{"formula": "amorphous SiO2 surface bearing 4.1 OH groups per nm²", "case": "reaction O-H* + Hf(NMe2)4 → O-Hf(NMe2)3* + HNMe2 (Hf(NMe2)4 = tetrakis(dimethylamido)hafnium) at a full inhibitor layer of trimethoxy(propyl)silane (bound by Si(nPr)(OMe)3 + H* → SiC5H13O2* + CH4O; 2.8 per nm²), in-plane cell area 1.45 nm², pressure of the gas 10 Pa", "xc": "transition-state theory on r2SCAN+rVV10", "remark": "not checked against measurements; from a constrained structure, not a true saddle; one patch of a glass that a learned potential made; the slab has a lower form; with estimated vibrations", "activation energy for reaction out of the adsorbed state from the Arrhenius equation at 250 °C [eV]": 2.22, "log10 of the prefactor of the reaction from the adsorbed state in s⁻¹ at 250 °C": 9.9, "log10 of the forward rate constant from the adsorbed state (s⁻¹) at 250 °C": -11.4, "log10 of the reactive sticking probability at 250 °C": -25.1}
{"formula": "isolated Mo adatom on Cu(100) with 25% Pb in the top layer", "xc": "r2SCAN+rVV10", "remark": "this method missed its lab check on metal adatoms; the adatom is metastable, as it's lower once it enters or rearranges the surface; functionals disagree on its spin; the added element's arrangement is assumed", "adatom binding energy relative to the free atom (negative = bound) [eV]": -2.367}
{"formula": "reaction AlCpCl* → Al(Cp)* + Cl* on Al-terminated RuAl(100)", "xc": "harmonic transition-state theory on r2SCAN+rVV10//rev-vdW-DF2", "remark": "the same calculation in rev-vdW-DF2 missed its lab check on barriers", "base-10 logarithm of the forward reaction rate constant in s⁻¹ at 200 °C": 8.6, "base-10 logarithm of the forward reaction rate constant in s⁻¹ at 300 °C": 9.7, "base-10 logarithm of the forward reaction rate constant in s⁻¹ at 400 °C": 10.2}
{"formula": "Hf single atom + V_Se(top) + V_Se(bottom), nearest pair, in free-standing 1T-PtSe2 monolayer", "case": "at the site where it adsorbs", "xc": "r2SCAN+rVV10", "remark": "the spin state depends on the k-mesh", "Hirshfeld moment on Hf [μB]": 0.08, "net magnetic moment (spin) [μB]": 2}
{"formula": "aqueous cleavage of the Si-O bond of SiF3-OAs(OH)2 (a cluster model of arsenic-doped oxide) by water", "case": "3 additional explicit water molecules, pure water, associative mechanism", "xc": "B3LYP-D4/C-PCM", "remark": "this method missed its lab check", "free-energy increase ΔG at 25 °C between the two states identified by ωB97M-V as setting the barrier [kJ/mol]": 20.2}
{"formula": "amorphous InGaZnO4 surface bearing 6.9 OH groups per nm²", "case": "reaction [C6H6N]* + MoO2Cl2 → Cl* + [C6H6N]MoO2Cl at a full inhibitor layer of aniline (bound by aniline + OH* → C6H6N* + H2O; 4.3 per nm²), less one molecule per cell,, surface cell area 1.16 nm²", "xc": "r2SCAN+rVV10", "remark": "not checked against measurements; an unconfirmed saddle; one patch of a glass that a learned potential made; the slab has a lower form", "ETS relative to the separated reactants [eV]": -0.40, "activation barrier from the adsorbed state [eV]": 0.71}
{"formula": "Ge-Sn oxidation reaction of Ge(OH)3-SnH3 (a molecular model of GeSn) with aqueous peroxyacetic acid", "case": "microsolvated by 3 additional H2O, c(etchant) = 1 mol/L, oxidation in multiple steps", "xc": "r2SCAN-D4/SMD//B3LYP-D4", "remark": "this method missed its lab check; B3LYP-D4 and ωB97M-V disagree, so the saddle may be misplaced", "activation free energy at 25 °C (largest rise from the reactants or any earlier minimum) [kJ/mol]": 81.4, "log10 of the pseudo-first-order Eyring rate constant per bond in s⁻¹ at 25 °C and 1 mol/L etchant": -1.5}
{"formula": "MoSi2", "sg": "I4/mmm", "case": "free-standing 0.63 nm diameter [001] nanowire, 18 atoms per repeat, as Mo6Si12, 300 K, current along the wire", "xc": "PBEsol + non-self-consistent spin-orbit coupling on rescaled r2SCAN geometries", "remark": "not checked against measurements", "ballistic quantum conductance at ΔEF = -0.2 eV [G₀]": 3.60, "ballistic quantum conductance at ΔEF = -0.1 eV [G₀]": 3.99, "ballistic quantum conductance at ΔEF = +0.1 eV [G₀]": 2.94, "ballistic quantum conductance at ΔEF = +0.2 eV [G₀]": 3.28}